Mg2Hg2S3Te [Pmmm] by TM -> density of states within about 0.2 eV of the Fermi energy 0.163 states/eV per atom
TiPt₂Al [Fm-3m] by DFT (PBEsol) -> density of states within about 0.2 eV of the Fermi energy 0.841 states/eV per atom, mean Fermi speed 3.857 10⁵ m/s
Co6PtNi [C2/m] by HISS -> density of states within about 0.2 eV of the Fermi energy 0.219 states/eV per atom, electron spin polarization in an energy window around E_F -16.60 %, largest local magnetic moment (spin contribution) 2.327 Bohr magnetons
ZrRu₃N₄ [Cmmm], at 6 GPa by rev-vdW-DF2 -> density of states within about 0.2 eV of the Fermi energy 0.924 states/eV per atom
Ta4Pt3 [P6/mmm] by HSEsol -> density of states within about 0.2 eV of the Fermi energy 0.370 states/eV per atom
TaNb3Mo3Al [R3], -1.5% biaxial strain in the (11-20) plane by DFT (PBEsol) -> density of states within about 0.2 eV of the Fermi energy 0.594 states/eV per atom, ΔE vs. the undeformed cell 8.633 meV atom⁻¹, mean in-plane stress (negative in compression) -5.296 GPa
BaTiSe₃ [Pm-3m] by DFT-LDA -> density of states within about 0.2 eV of the Fermi energy 0.394 states/eV per atom
YTiZr₆ [P-6m2], on the lattice of ScTiZr6 by DFT (PBEsol) -> density of states within about 0.2 eV of the Fermi energy 0.767 states/eV per atom
Ba2TiSnS6 [P4mm], -2.4% biaxial strain in the (001) plane by LDA+SOC -> density of states within about 0.2 eV of the Fermi energy 0.294 states/eV per atom
A15 Nb₃Si [Pm-3n], -2.4% biaxial strain in the (111) plane by DFT (PBEsol) -> density of states within about 0.2 eV of the Fermi energy 1.216 states/eV per atom, ΔE vs. the undeformed cell 19.09 meV atom⁻¹, mean in-plane stress (negative in compression) -8.176 GPa
TlSb₂ [P6/mmm], on the lattice of TlBi2 by DFT (r2SCAN) -> density of states within about 0.2 eV of the Fermi energy 0.516 states/eV per atom
IrCo₂RuSi₄ [Pmmm], at 5 GPa by MVS -> density of states within about 0.2 eV of the Fermi energy 0.466 states/eV per atom
HfTa₃W₄ [P4/mmm] by TPSS -> density of states within about 0.2 eV of the Fermi energy 0.944 states/eV per atom
Hf₃B₄ [Immm] by v2-sregTM (remark: doubtful: the average over energy may be far from the value at the Fermi level itself, and can even change the other way) -> density of states within about 0.2 eV of the Fermi energy 0.344 states/eV per atom
HfTa₃Si₂Ge₂ [Pm] by DFT (PBEsol) -> density of states within about 0.2 eV of the Fermi energy 0.550 states/eV per atom
Mn₂CoSi₃ [Cmmm] by AM05 (remark: not the ground state) -> density of states within about 0.2 eV of the Fermi energy 0.820 states/eV per atom, electron spin polarization in an energy window around E_F -35.20 %, largest local magnetic moment (spin contribution) 1.477 Bohr magnetons
MgPd₆Ga [P4/mmm] by TASK -> density of states within about 0.2 eV of the Fermi energy 0.852 states/eV per atom
La₄MoSbSe₂ [P2/m] by PBEsol+SOC -> density of states within about 0.2 eV of the Fermi energy 0.656 states/eV per atom, largest local magnetic moment (spin contribution) 0.785 Bohr magnetons, largest orbital moment magnitude on any atom 0.009 Bohr magnetons
Np [P4/nmm] by r2SCAN+SOC -> density of states within about 0.2 eV of the Fermi energy 2.173 states/eV per atom
Fe₇InN₂ [Fm-3m], +1.5% biaxial strain in the (001) plane by hybrid DFT (HSE06) -> density of states within about 0.2 eV of the Fermi energy 0.265 states/eV per atom, electron spin polarization in an energy window around E_F -31.45 %, largest local magnetic moment (spin contribution) 3.131 Bohr magnetons
FeSnSi₂ [Cmcm] by revTPSS -> density of states within about 0.2 eV of the Fermi energy 0.439 states/eV per atom
Sn6SiGe3 [Imm2], at 2 GPa by DFT (r2SCAN) -> density of states within about 0.2 eV of the Fermi energy 0.060 states/eV per atom
CaLaFe₄Ge₄ [P4/mmm] by hybrid DFT (HSE06) -> density of states within about 0.2 eV of the Fermi energy 0.367 states/eV per atom, electron spin polarization in an energy window around E_F -41.72 %, largest local magnetic moment (spin contribution) 3.173 Bohr magnetons
MAX-phase Zr₂InN by hybrid DFT (HSE06) -> density of states within about 0.2 eV of the Fermi energy 0.344 states/eV per atom
Hf₄CrC₂N₃ [I4mm] by DFT (r2SCAN) (remark: not the ground state) -> density of states within about 0.2 eV of the Fermi energy 0.227 states/eV per atom, electron spin polarization in an energy window around E_F 7.05 %, largest local magnetic moment (spin contribution) 2.445 Bohr magnetons
CoAl₃ [P6₃/mmc], +2.25% uniaxial strain along [0001], other dimensions held by DFT-LDA -> density of states within about 0.2 eV of the Fermi energy 0.214 states/eV per atom, ΔE vs. the undeformed cell 6.255 meV atom⁻¹, uniaxial stress σ (positive in tension) 6.405 GPa
C15 NbCr2 [Fd-3m], +1% uniaxial strain along [110] by DFT-LDA -> density of states within about 0.2 eV of the Fermi energy 1.227 states/eV per atom
Nb₆NiBi₂ [P-62m] by HISS -> density of states within about 0.2 eV of the Fermi energy 0.515 states/eV per atom
Be4FePb [F-43m] by BEEF-vdW -> density of states within about 0.2 eV of the Fermi energy 0.223 states/eV per atom, Voigt–Reuss–Hill shear modulus 29.70 GPa, polycrystalline Young's modulus (Hill) 82.23 GPa, C11 220.1 GPa, C12 67.57 GPa, C44 13.85 GPa
MnP-type IrSi by OFR2 -> density of states within about 0.2 eV of the Fermi energy 0.454 states/eV per atom
LiRu₃C [Pm-3m], on the lattice of LiFe3C by AM05 -> density of states within about 0.2 eV of the Fermi energy 0.973 states/eV per atom
Hf₅FeAg₄ [P4/mmm] by DFT (PBEsol) -> density of states within about 0.2 eV of the Fermi energy 0.923 states/eV per atom, electron spin polarization in an energy window around E_F 6.52 %, largest local magnetic moment (spin contribution) 0.592 Bohr magnetons